Formula  Symmetry  System  Theory  Remark  Result
(1 1 0) V<sub>2</sub>Al<sub>3</sub> surface  P4/m  film thickness 8.5 Å  HISS  -  N(E) within ~0.2 eV of E<sub>F</sub> 0.383 states/eV per atom
Co<sub>2</sub>Pt<sub>2</sub>NiAl  C2/m  -  r²SCAN+rVV10  -  N(E) within ~0.2 eV of E<sub>F</sub> 0.707 states/eV per atom; spin polarization ratio near the Fermi energy -53.92 %; largest atomic spin magnetic moment 2.026 μ_B
LaMn2SiN  Cmcm  (100) surface, 5.7 Å film  HSE06  not the ground state  N(E) within ~0.2 eV of E<sub>F</sub> 0.307 states/eV per atom; spin polarization ratio near the Fermi energy 14.03 %; largest atomic spin magnetic moment 3.126 μ_B
La4CoTe2  I4/mmm  -  vdW-DF3-opt1  -  N(E) within ~0.2 eV of E<sub>F</sub> 0.808 states/eV per atom
(11-20) PdAl<sub>4</sub>Si surface  R-3m  film thickness 8.5 Å  vdW-DF-cx  doubtful  N(E) within ~0.2 eV of E<sub>F</sub> 0.369 states/eV per atom
(1 0 1) Nb<sub>4</sub>BSi surface  P4/mcc  film thickness 7.6 Å  MGGAC  -  N(E) within ~0.2 eV of E<sub>F</sub> 0.699 states/eV per atom
(11-20) ZrTiAs<sub>2</sub> surface  P6<sub>3</sub>mc  film thickness 5.5 Å  PBEsol  -  N(E) within ~0.2 eV of E<sub>F</sub> 0.570 states/eV per atom
LaZnAl  C2/m  (110) surface, 15.8 Å film  r²SCAN  -  N(E) within ~0.2 eV of E<sub>F</sub> 0.534 states/eV per atom
(11-20) BaNiCu<sub>2</sub> surface  R-3m  film thickness 8.3 Å  HSE06  -  N(E) within ~0.2 eV of E<sub>F</sub> 0.399 states/eV per atom
Fe<sub>5</sub>Ir  Cmmm  -  HSE06  -  N(E) within ~0.2 eV of E<sub>F</sub> 0.397 states/eV per atom; spin polarization ratio near the Fermi energy -48.23 %; largest atomic spin magnetic moment 3.131 μ_B
(11-20) Ti<sub>4</sub>SbN<sub>2</sub>S surface  P-6m2  film thickness 7.9 Å  HSE06  -  N(E) within ~0.2 eV of E<sub>F</sub> 0.331 states/eV per atom
(1 1 0) HfIrSn surface  F-43m  film thickness 8.9 Å  PBEsol  -  N(E) within ~0.2 eV of E<sub>F</sub> 0.959 states/eV per atom
(1 1 0) NbW<sub>2</sub>Mo<sub>4</sub> surface  I4mm  film thickness 11.1 Å  r²SCAN  doubtful  N(E) within ~0.2 eV of E<sub>F</sub> 0.676 states/eV per atom
(1 1 0) IrNi<sub>4</sub>Zn<sub>5</sub> surface  P4/mmm  film thickness 4.1 Å  PBEsol  doubtful  N(E) within ~0.2 eV of E<sub>F</sub> 0.620 states/eV per atom
(1 0 1) BaRh<sub>2</sub>B<sub>2</sub> surface  I4/mmm  film thickness 11.0 Å  r²SCAN  -  N(E) within ~0.2 eV of E<sub>F</sub> 0.437 states/eV per atom
NbTe3  Cmcm  sheet, 2 layers  rev-vdW-DF2  -  N(E) within ~0.2 eV of E<sub>F</sub> 0.454 states/eV per atom
(1 0 1) Hf<sub>4</sub>FePt surface  P4/mcc  film thickness 6.3 Å  HSE06  -  N(E) within ~0.2 eV of E<sub>F</sub> 0.620 states/eV per atom
Sc<sub>6</sub>Zn<sub>5</sub>Sn  -  (010) film, thickness ≈ 7 Å, indexed as {110} in the underlying cubic cell, Lu substituted for the outermost Sc  r²SCAN  -  N(E) within ~0.2 eV of E<sub>F</sub> 0.694 states/eV per atom
AgCu<sub>2</sub>  -  (11-20) film, thickness ≈ 8 Å, indexed as {211} in the underlying cubic cell, Al substituted for the outermost Ag  PBEsol  -  N(E) within ~0.2 eV of E<sub>F</sub> 0.369 states/eV per atom
(0 0 1) TiCoAl surface  Cmcm  film thickness 10.0 Å  HSE06  -  N(E) within ~0.2 eV of E<sub>F</sub> 0.480 states/eV per atom
FeNb<sub>2</sub>S<sub>6</sub>  C2/m  sheet, 1L nanosheet  r²SCAN+rVV10  -  N(E) within ~0.2 eV of E<sub>F</sub> 0.179 states/eV per atom; spin polarization ratio near the Fermi energy -12.52 %; largest atomic spin magnetic moment 2.537 μ_B
ZrPt<sub>2</sub>Se<sub>4</sub>Te<sub>2</sub>  Cm  sheet, 2 layers thick  r²SCAN+rVV10+SOC  -  N(E) within ~0.2 eV of E<sub>F</sub> 0.155 states/eV per atom
(1 0 0) Pt<sub>4</sub>Cu surface  I4/m  film thickness 9.1 Å  PBEsol  -  N(E) within ~0.2 eV of E<sub>F</sub> 1.514 states/eV per atom
In3Se2  R-3m  (10-11) surface, 10.5 Å film  HSE12  -  N(E) within ~0.2 eV of E<sub>F</sub> 0.170 states/eV per atom
Mg<sub>2</sub>YIn<sub>3</sub>  Cmmm  -  MS0  -  N(E) within ~0.2 eV of E<sub>F</sub> 0.415 states/eV per atom
Y<sub>5</sub>InTe<sub>4</sub>  -  (001) film, ≈9-Å-thick layer with the outermost In substituted by Ga, indices in the ordered crystal's lattice basis  HSE06  -  N(E) within ~0.2 eV of E<sub>F</sub> 0.307 states/eV per atom
WIr3  Pm-3m  (111) surface, 6.7 Å film  HSE06  -  N(E) within ~0.2 eV of E<sub>F</sub> 0.434 states/eV per atom
Ti4GaGeN2  P-6m2  (11-20) surface, 7.5 Å film  vdW-DF3-opt1  -  N(E) within ~0.2 eV of E<sub>F</sub> 0.626 states/eV per atom
Fe<sub>2</sub>Co<sub>3</sub>  -  (0001) film, thickness ≈ 10 Å, indexed as {111} in the underlying cubic cell, Mn substituted for the outermost Fe  r²SCAN  -  N(E) within ~0.2 eV of E<sub>F</sub> 0.906 states/eV per atom; spin polarization ratio near the Fermi energy -55.22 %; largest atomic spin magnetic moment 3.344 μ_B
TaV<sub>5</sub>W<sub>6</sub>  -  (001) film, thickness ≈ 13 Å, indexed as {110} in the underlying cubic cell, Hf substituted for the outermost V  PBEsol  -  N(E) within ~0.2 eV of E<sub>F</sub> 0.850 states/eV per atom
Sc<sub>2</sub>Pt<sub>2</sub>In  P4/mbm  -  BEEF-vdW  doubtful  N(E) within ~0.2 eV of E<sub>F</sub> 0.593 states/eV per atom
(0 1 0) Y<sub>2</sub>NiP surface  Amm2  film thickness 11.6 Å  PBEsol  -  N(E) within ~0.2 eV of E<sub>F</sub> 0.938 states/eV per atom